Simulation summary

uranium difluoride dioxide (UO2F2) in R-3m | HISS (remark: doubtful) | average electron effective mass 7.06 m_e
AuAlS2 in P42/m, neutral aluminum monovacancy, supercell size: 32 atoms | mTASK | M_tot per cell 2.999 μB | largest atomic spin magnetic moment 0.388 μB